Simulation summary

With r²SCAN + harmonic transition-state theory, we obtain for regular Ga–O bond near the interface between amorphous In3GaZn2O8 and amorphous Al2O3 on top of it (0.4 Å into the amorphous Al2O3 from interface 1, total charge 0, reaction: Ga-O + HF → Ga-F + H-O) (remark: one path at one site in one model; the end is hardly a minimum; only H's modes are counted, with one too many at the saddle; no tunnelling; not checked against measurements) a hydrogen/deuterium rate ratio of the back reaction at 125 °C of 1.1 and a hydrogen/deuterium rate ratio of the back reaction at 400 °C of 1.1.
With r²SCAN + harmonic transition-state theory, we obtain for near-interface regular oxygen atom, a-Al2O3 on a-InGaZnO4 (1.2 Å into the amorphous Al2O3 from interface 1, total charge +1, reaction: O-H → H on another O, sought towards the channel's middle) (remark: one path at one site in one model; the products have a lower arrangement; only H's modes are counted; no tunnelling; not checked against measurements) a hydrogen/deuterium rate ratio of the back reaction at 125 °C of 3.5 and a hydrogen/deuterium rate ratio of the back reaction at 400 °C of 2.3.
Calculations on regular O atom near the a-SiO2/a-InGaZnO4 interface (model 2) (1.7 Å into the amorphous SiO2 from interface 1, total charge +1, reaction: O-H → H on another O, sought towards the channel's middle) with r²SCAN + harmonic transition-state theory (remark: one path at one site in one model; only H's modes are counted, with one too many at the saddle; no tunnelling; not checked against measurements) yield a hydrogen/deuterium rate ratio of the back reaction at 125 °C of 1.8 and a hydrogen/deuterium rate ratio of the back reaction at 400 °C of 1.4.
With r²SCAN + harmonic transition-state theory, we obtain for a near-interface Ge dangling bond with three Ge–Si back bonds in the SiO2/unstrained Si0.75Ge0.25(001) system (0.5 Å into the Si0.75Ge0.25 from interface 2, total charge 0, reaction: Ge• + H2 → Ge-H + H) (remark: one path at one site in one model; the released atom ends up bonded, not free; only H's modes are counted, with one too many at the saddle; no tunnelling; the same calculation in HSE06 missed its lab check) a hydrogen/deuterium rate ratio of the back reaction at 125 °C of 2.1 and a hydrogen/deuterium rate ratio of the back reaction at 400 °C of 1.4.
With r²SCAN + harmonic transition-state theory, we obtain for a dangling bond on a Si atom with two Si-Ge bonds and one Si-O bond near the interface of a HfO2/SiO2 gate stack on Si0.75Ge0.25(001) pseudomorphically strained to Si (0.4 Å into the Si0.75Ge0.25 from interface 4, the lower (001) face of Si0.75Ge0.25 against SiO2, total charge 0, reaction: Si-H + NH3 → Si-NH2 + H2) (remark: one path at one site in one model; the products have a lower arrangement; only H's modes are counted; no tunnelling; not checked against measurements) a hydrogen/deuterium rate ratio of the back reaction at 125 °C of 2.2 and a hydrogen/deuterium rate ratio of the back reaction at 400 °C of 2.1.
Calculations on an N vacancy near the interface of Si2N2O on Si(001) (0.4 Å into the amorphous Si2N2O from interface 1, total charge +1, reaction: among the atoms of the N vacancy + H2, a step that breaks Si-Si and H-H and forms Si-H, Si-H and Si-H) with r²SCAN + harmonic transition-state theory (remark: one path at one site in one model; a more direct path may be much lower; the H2 is bound to the site; only H's modes are counted; no tunnelling; not checked against measurements) yield a hydrogen/deuterium rate ratio of the back reaction at 125 °C of 1.7 and a hydrogen/deuterium rate ratio of the back reaction at 400 °C of 1.4.
With r²SCAN + harmonic transition-state theory, we obtain for a dangling bond of O3≡Ge• type near the Ge(001)/GeO2 interface (3.7 Å into the amorphous GeO2 from interface 2, total charge 0, reaction: Ge-H + H2O → Ge-OH + H2) (remark: one path at one site in one model; the products have a lower arrangement; only H's modes are counted; no tunnelling; not checked against measurements) a hydrogen/deuterium rate ratio of the back reaction at 125 °C of 2.1 and a hydrogen/deuterium rate ratio of the back reaction at 400 °C of 2.0.
Calculations on a Si dangling bond (backed by three C) near the interface of SiO2 on 4H-SiC(11-20) (0.8 Å into the 4H-SiC from interface 2, total charge +1, reaction: Si-H + H in a bond of the channel → bare Si + H2) with r²SCAN + harmonic transition-state theory (remark: one path at one site in one model; an end point may not be fully relaxed; a higher saddle may be missing; more than one step, with one saddle converged; only H's modes are counted; no tunnelling; the same calculation in HSE06 missed its lab check) yield a hydrogen/deuterium rate ratio of the back reaction at 125 °C of 1.3 and a hydrogen/deuterium rate ratio of the back reaction at 400 °C of 1.4.
Calculations on an O vacancy near the interface of amorphous Al2O3 on bixbyite In2O3(001) (2.4 Å into the bixbyite In2O3 from interface 1, total charge 0, reaction: the O vacancy + H2 → 2 H on its cations) with r²SCAN + harmonic transition-state theory (remark: one path at one site in one model; the products have a lower arrangement; only H's modes are counted; no tunnelling; not checked against measurements) yield a hydrogen/deuterium rate ratio of the back reaction at 125 °C of 2.2 and a hydrogen/deuterium rate ratio of the back reaction at 400 °C of 1.7.
Calculations on an N vacancy near the interface of Si3N4 on the polar faces of GaN (6.0 Å into the GaN from interface 2, the N face, (000-1), of GaN against Si3N4, total charge +1, reaction: the N vacancy + H2 → 2 H on its cations) with r²SCAN + harmonic transition-state theory (remark: one path at one site in one model; the H2 is bound to the site; a doubtful saddle; no saddle lies above both ends; only H's modes are counted; no tunnelling; not checked against measurements) yield a hydrogen/deuterium rate ratio of the back reaction at 125 °C of 0.7 and a hydrogen/deuterium rate ratio of the back reaction at 400 °C of 0.8.